formula	space group	functional	result
Pd14MnSb	P4/mmm	DFT-r2SCAN	electrons per atom (filled shells, Mn 3d) 5.4; band centre from the Fermi level (filled shells, Mn 3d) -2.99 eV; electrons per atom (filled shells, Pd 4d) 9.3; band centre from the Fermi level (filled shells, Pd 4d) -2.56 eV; electrons per atom (filled shells, Sb 5s) 1.5; band centre from the Fermi level (filled shells, Sb 5s) -10.41 eV
Zr3Zn2Al	Cmmm	DFT-r2SCAN	electrons per atom (filled shells, Zr 4d) 3.4; band centre from the Fermi level (filled shells, Zr 4d) -1.97 eV; electrons per atom (filled shells, Zn 3d) 9.9; band centre from the Fermi level (filled shells, Zn 3d) -7.50 eV; electrons per atom (filled shells, Al 3p) 2.5; band centre from the Fermi level (filled shells, Al 3p) -2.73 eV
PuNiCaS3	Cmcm	DFT-r2SCAN	electrons per atom (filled shells, Ni 3d) 8.8; band centre from the Fermi level (filled shells, Ni 3d) -1.81 eV; electrons per atom (filled shells, Pu 6d) 2.5; electrons per atom (filled shells, Pu 5f) 5.3; band centre from the Fermi level (filled shells, Pu 5f) -1.41 eV; electrons per atom (filled shells, S 3p) 4.7
VCa2BaF8	P2/m	r²SCAN+U	electrons per atom (filled shells, Ba 5p) 5.9; band centre from the valence band top (filled shells, Ba 5p) -12.87 eV; electrons per atom (filled shells, V 3d) 3.3; band centre from the valence band top (filled shells, V 3d) -0.87 eV; electrons per atom (filled shells, F 2p) 5.7; band centre from the valence band top (filled shells, F 2p) -5.95 eV
C3H9NOSi	P21/c	r²SCAN+rVV10	electrons per atom (filled shells, N 2p) 3.2; band centre from the valence band top (filled shells, N 2p) -3.18 eV; electrons per atom (filled shells, H 1s) 0.8; band centre from the valence band top (filled shells, H 1s) -3.74 eV; electrons per atom (filled shells, Si 3p) 2.0; band centre from the valence band top (filled shells, Si 3p) -2.93 eV
Sn4Fe2La3	C2/m	DFT-r2SCAN	electrons per atom (filled shells, La 5d) 2.2; band centre from the Fermi level (filled shells, La 5d) -1.99 eV; electrons per atom (filled shells, La 4f) 0.1; band centre from the Fermi level (filled shells, La 4f) -1.46 eV; electrons per atom (filled shells, Fe 3d) 6.7; band centre from the Fermi level (filled shells, Fe 3d) -2.59 eV
Bi6CoZr10	P-31m	DFT-r2SCAN	electrons per atom (filled shells, Bi 6p) 3.5; band centre from the Fermi level (filled shells, Bi 6p) -3.74 eV
C16H14N4O4	P-1	r²SCAN+rVV10	electrons per atom (filled shells, N 2p) 3.1; band centre from the valence band top (filled shells, N 2p) -5.53 eV
La8CO4N3	R-3m	DFT-r2SCAN	electrons per atom (filled shells, O 2p) 4.8; band centre from the Fermi level (filled shells, O 2p) -4.76 eV; electrons per atom (filled shells, N 2p) 4.0; band centre from the Fermi level (filled shells, N 2p) -2.73 eV
Al6PdRh5	Immm	DFT-r2SCAN	electrons per atom (filled shells, Rh 4d) 8.5; band centre from the Fermi level (filled shells, Rh 4d) -3.52 eV; electrons per atom (filled shells, Pd 4d) 9.3; band centre from the Fermi level (filled shells, Pd 4d) -4.58 eV; electrons per atom (filled shells, Al 3p) 2.1; band centre from the Fermi level (filled shells, Al 3p) -4.81 eV
CoZr2B6	Pbam	DFT-r2SCAN	electrons per atom (filled shells, Zr 4d) 2.9; band centre from the Fermi level (filled shells, Zr 4d) -4.06 eV; electrons per atom (filled shells, Co 3d) 7.7; band centre from the Fermi level (filled shells, Co 3d) -2.71 eV; electrons per atom (filled shells, B 2p) 2.5; band centre from the Fermi level (filled shells, B 2p) -5.16 eV
InAgLi2	F-43m	DFT-r2SCAN	electrons per atom (filled shells, Ag 4d) 9.8; band centre from the Fermi level (filled shells, Ag 4d) -5.02 eV; electrons per atom (filled shells, In 5s) 1.4; band centre from the Fermi level (filled shells, In 5s) -5.64 eV; electrons per atom (filled shells, In 5p) 2.9; band centre from the Fermi level (filled shells, In 5p) -1.89 eV